Calculated properties

Hf2RuCu in Fm-3m, -0.8% uniaxial strain along [110]
functional: DFT-PBEsol
remark: without LO-TO splitting
highest optical phonon frequency at Γ: 165 cm-1

rhombohedral zinc hexafluorostannate in R$\bar{3}$, no. 148, ε$_{biax}$ = +3% in the (0001) plane
functional: DFT-PBEsol
remark: without LO-TO splitting
highest optical phonon frequency at Γ: 600 cm-1

tetragonal ScMgPd$_{6}$ in P4/mmm, no. 123
functional: PET-MAD-S 1.6 (machine-learned potential)
remark: without LO-TO splitting
highest optical phonon frequency at Γ: 252 cm-1

tetragonal CsRbSe in P4$_{2}$/mmc, no. 131
functional: DFT-PBEsol
remark: without LO-TO splitting
highest optical phonon frequency at Γ: 106 cm-1

Mg2BiN in R-3m
functional: DFT (LDA)
remark: without LO-TO splitting
highest optical phonon frequency at Γ: 466 cm-1

LiIO3 in P63, +1.6% biaxial strain in the (0001) plane, other dimensions held
functional: DFT-PBEsol
remark: without LO-TO splitting
highest optical phonon frequency at Γ: 775 cm-1
experiment: unstrained LiIO3 (P63): highest zone-centre phonon 848 cm⁻¹ (single crystal, E1 polar mode, Raman)

tetragonal HfTiGe in I4/mmm, no. 139
functional: DFT-PBEsol
remark: without LO-TO splitting
highest optical phonon frequency at Γ: 322 cm-1

monoclinic lutetium niobate in P2$_{1}$/c, no. 14
functional: SevenNet-0 (machine-learned potential)
remark: without LO-TO splitting
highest optical phonon frequency at Γ: 761 cm-1